PBEsol run on AuAgSn (P4/nmm) finished: ρ × λ parallel to the c axis = 12.32 10⁻¹⁶ Ω m²
PBEsol run on Y2CuAl3 (P3m1) finished: ρ × λ parallel to the c axis = 46.40 10⁻¹⁶ Ω m², Poisson's ratio (Voigt–Reuss–Hill average) = 0.221, polycrystalline longitudinal elastic wave velocity vl = 5.836 km s⁻¹, aggregate shear-wave velocity VS = 3.491 km s⁻¹, elastic-constant Debye temperature TD = 423.4 K